Formula, Symmetry, Functional, Result
NaTaTe2, P63/mmc, r2SCAN+rVV10, formation energy -0.63 eV per atom
MoSb₂S, No. 2, DFT-r2SCAN, magnetic moment 0.00 μB per atom